DFT results

Crystal  Symmetry  Theory  Remark  ΔE_mix vs. P63/mmc Sc and P63/mmc La [meV per atom]
ScLa7  P-6m2  LDA  doubtful: it includes the strain energy of another functional's geometry  12.61